Within transition-state theory on HSE06-D3(BJ)//r2SCAN+rVV10, the reaction O-[C3H9Si]* + Ru(EtCp)2 → O-Ru(EtCp)* + [C3H9Si]EtCp (Ru(EtCp)2 = bis(ethylcyclopentadienyl)ruthenium) at a full inhibitor layer of hexamethyldisilazane (bound by SiMe3(NHSiMe3) + H* → SiC3H9* + SiC3H11N; 0.7 per nm²) on SiOCH, modeled as methylated amorphous SiO2 with 2.8 Si-CH3 and 1.4 OH per nm² (1.45 nm² slab cell, gas phase at 10 Pa) (remark: not checked against measurements; from a constrained structure, not a true saddle; one patch of a glass that a learned potential made; the slab may have a lower form; with estimated vibrations) is found to have a log10[k(250 °C)/s⁻¹] for the adsorbed precursor state reacting of -31.1.